DFT results

[HSE06 on r2SCAN geometries] a-InGaZnO (In:Ga:Zn = 1:1:4), H atom (neighbours In at 1.78 Å (which has 4 O), In at 2.10 Å (4 O), Zn at 2.19 Å (4 O); nearest O at 2.28 and 2.66 Å) at an O vacancy holding two H (charge 0; as two H on metals; the missing O was bonded to 1 In, 1 Ga and 2 Zn; nearest metals Ga at 1.8 Å, Zn at 2.1 Å, In at 2.4 Å, Zn at 2.6 Å and Ga at 3.3 Å) (remark: such values missed their lab check, which had only other elements; a learned potential made the glass): quadrupole coupling C_Q of ²H = 0.048 MHz, field-gradient asymmetry η = 0.59
[LAK on r2SCAN geometries] a-InGaZnO (In:Ga:Zn = 1:2:1), H atom (of a hydroxyl; nearest O at 0.985 and 1.80 Å; its O has Ga at 1.93 Å (which has 4 O), Zn at 1.98 Å (4 O), In at 2.43 Å (6 O)) at an O vacancy holding two H (charge +2; as one H on metal and a hydroxyl; the missing O was bonded to 2 Ga and 1 Zn; nearest metals Ga at 1.6 Å, Zn at 2.7 Å, Ga at 2.8 Å, Ga at 2.8 Å and Ga at 3.1 Å) (remark: such values missed their lab check, which had only other elements; a learned potential made the glass): quadrupole coupling C_Q of ²H = 0.233 MHz, field-gradient asymmetry η = 0.03
[LAK on r2SCAN geometries] amorphous In-Ga-Zn oxide (In:Ga:Zn = 1:4:1), H atom (neighbours Ga at 1.57 Å (which has 4 O); nearest O at 2.34 and 2.44 Å) at interstitial H (charge -1; as H on metal; nearest metals Ga at 1.6 Å, Zn at 2.4 Å, Ga at 2.8 Å, Zn at 2.9 Å and Ga at 3.0 Å) (remark: such values missed their lab check, which had only other elements; a learned potential made the glass; usually not the lowest form at this charge): quadrupole coupling C_Q of ²H = 0.071 MHz, field-gradient asymmetry η = 0.05
[LAK on r2SCAN geometries] amorphous InGaZnO4 of low density (5.24 g/cm³), H atom (neighbours Zn at 1.54 Å (which has 3 O); nearest O at 2.44 and 2.61 Å) at an O vacancy with one H 2.5 Å away (charge -1; as H on metal; the missing O was bonded to 2 In and 2 Zn; the metals nearest to the vacant site are In at 1.7 Å, Zn at 1.8 Å, In at 2.1 Å, Zn at 2.3 Å and Ga at 3.4 Å) (remark: such values missed their lab check, which had only other elements; a learned potential made the glass; it may ionize in a larger cell; metals trap two of the electrons, and in HSE06 such forms are almost never as stable as charge +1): quadrupole coupling C_Q of ²H = 0.075 MHz, field-gradient asymmetry η = 0.04
[LAK on r2SCAN geometries] amorphous Ga-Zn oxide (Ga:Zn = 1:5), H atom (neighbours Ga at 1.60 Å (which has 3 O), Zn at 1.93 Å (3 O); nearest O at 2.77 and 2.82 Å) at an O vacancy holding one H (charge +1; as H on metal; the missing O was bonded to 1 Ga and 3 Zn; nearest metals Ga at 1.8 Å, Zn at 2.0 Å, Zn at 2.5 Å, Zn at 2.7 Å and Ga at 3.2 Å) (remark: such values missed their lab check, which had only other elements; a learned potential made the glass): quadrupole coupling C_Q of ²H = 0.071 MHz, field-gradient asymmetry η = 0.21
[r2SCAN] amorphous InZnO_x (In/Zn = 1/2), H atom (neighbours Zn at 1.65 Å (which has 3 O), In at 2.00 Å (5 O), In at 2.17 Å (4 O); nearest O at 2.61 and 2.86 Å) at an O vacancy holding two H (charge +2; as one H on metal and a hydroxyl; the missing O was bonded to 2 In and 1 Zn; nearest metals Zn at 1.9 Å, In at 2.0 Å, In at 2.0 Å, In at 3.2 Å and Zn at 3.9 Å) (remark: such values missed their lab check, which had only other elements; a learned potential made the glass): quadrupole coupling C_Q of ²H = 0.049 MHz, field-gradient asymmetry η = 0.83
[HSE06 on r2SCAN geometries] a-InGaZnO (In:Ga:Zn = 2:1:2), H atom (neighbours In at 1.81 Å (which has 5 O), In at 1.94 Å (4 O); nearest O at 2.63 and 2.68 Å) at an O vacancy holding one H (charge +1; as H on metal; the missing O was bonded to 2 In and 1 Ga; nearest metals In at 2.0 Å, Ga at 2.0 Å, In at 2.1 Å, Ga at 3.2 Å and Zn at 3.6 Å) (remark: such values missed their lab check, which had only other elements; a learned potential made the glass; includes a lasting rearrangement of the glass): quadrupole coupling C_Q of ²H = 0.081 MHz, field-gradient asymmetry η = 0.02
[HSE06 on r2SCAN geometries] a-InGaZnO (In:Ga:Zn = 1:1:2), H atom (neighbours Zn at 1.70 Å (which has 3 O), Zn at 1.75 Å (4 O); nearest O at 2.58 and 2.83 Å) at an O vacancy with one H 4.8 Å away (charge -1; as H on metal; the missing O was bonded to 1 In and 2 Zn; the metals nearest to the vacant site are In at 1.4 Å, Zn at 2.0 Å, Zn at 2.5 Å, Zn at 3.1 Å and Zn at 3.3 Å) (remark: such values missed their lab check, which had only other elements; a learned potential made the glass; metals trap two of the electrons, and in HSE06 such forms are almost never as stable as charge +1): quadrupole coupling C_Q of ²H = -0.038 MHz, field-gradient asymmetry η = 0.70
[HSE06 on r2SCAN geometries] amorphous InZnO_x (In/Zn = 1/5), H atom (neighbours Zn at 1.63 Å (which has 3 O), In at 2.09 Å (4 O); nearest O at 2.82 and 2.85 Å) at an O vacancy holding two H (charge 0; as two H on metals; the missing O was bonded to 2 In and 2 Zn; nearest metals Zn at 2.1 Å, Zn at 2.1 Å, In at 2.2 Å, In at 2.8 Å and Zn at 3.2 Å) (remark: such values missed their lab check, which had only other elements; a learned potential made the glass): quadrupole coupling C_Q of ²H = 0.060 MHz, field-gradient asymmetry η = 0.26
[HSE06 on r2SCAN geometries] amorphous InGaO_x (In/Ga = 1/5), H atom (neighbours Ga at 1.80 Å (which has 4 O), Ga at 1.81 Å (4 O); nearest O at 2.51 and 2.54 Å; H at 2.26 Å) at an O vacancy holding two H (charge +2; as one H on metal and a hydroxyl; the missing O was bonded to 1 In and 2 Ga; nearest metals Ga at 1.8 Å, Ga at 1.9 Å, In at 2.3 Å, Ga at 3.1 Å and Ga at 3.3 Å) (remark: such values missed their lab check, which had only other elements; a learned potential made the glass): quadrupole coupling C_Q of ²H = 0.066 MHz, field-gradient asymmetry η = 0.06
[HSE06 on r2SCAN geometries] a-InGaZnO (In:Ga:Zn = 10:1:1), H atom (neighbours In at 1.80 Å (which has 4 O), In at 2.12 Å (5 O); nearest O at 2.27 and 2.66 Å) at an O vacancy with one H 3.1 Å away (charge -1; as H on metal; the missing O was bonded to 4 In; the metals nearest to the vacant site are In at 1.7 Å, In at 1.9 Å, In at 2.2 Å, In at 3.1 Å and In at 3.7 Å) (remark: such values missed their lab check, which had only other elements; a learned potential made the glass; it may ionize in a larger cell; metals trap two of the electrons, and in HSE06 such forms are almost never as stable as charge +1): quadrupole coupling C_Q of ²H = 0.066 MHz, field-gradient asymmetry η = 0.09
[HSE06 on r2SCAN geometries] amorphous GaZnO_x (Ga/Zn = 5/1), H atom (neighbours Ga at 1.71 Å (which has 5 O), Ga at 1.82 Å (4 O); nearest O at 2.40 and 2.58 Å) at an O vacancy holding two H (charge 0; as two H on metals; the missing O was bonded to 3 Ga; nearest metals Ga at 1.7 Å, Ga at 1.9 Å, Ga at 2.1 Å, Zn at 2.9 Å and Ga at 3.0 Å) (remark: such values missed their lab check, which had only other elements; a learned potential made the glass; the sign means little, as η is near 1): quadrupole coupling C_Q of ²H = -0.038 MHz, field-gradient asymmetry η = 0.92